According to r2SCAN+rVV10, tetragonal BiCaLa [I4/mmm] has an interband ε2 (3 eV) of 12 and an interband ε2 (5 eV) of 8.7.
According to DFT (r2SCAN), YCo2NiGa4 [R-3m] has a field gradient Vzz (Y) of -0.83 ×10²¹ V/m², a field gradient's asymmetry (Y) of 0.81, a field gradient Vzz (Co) of -0.89 ×10²¹ V/m², a field gradient's asymmetry (Co) of 0.29, a quadrupole coupling size (Co) of 9.05 MHz and a highest NQR line (Co) of 1.92 MHz.